Calculated properties

Calculations on an O atom (bonded to H and O, and to Hf of the surface; donating an H bond to F) of intact adsorbed H2O2 on fluorinated monoclinic HfO₂(1̄11) with a surface F density of 18.3 × 10¹⁴ cm⁻² (adsorbate coverage of 0.76 per nm²) with r²SCAN on r²SCAN+rVV10 geometries (remark: the surface is metastable, as it has a lower form; a bond of the surface opens) yield a net Bader charge of the oxygen atom in the ground state of -0.70 e.